Calculated properties

IST (In3SbTe2) in Immm, No. 71, (105) facet by r2SCAN+rVV10 => surface formation energy 0.49 J/m²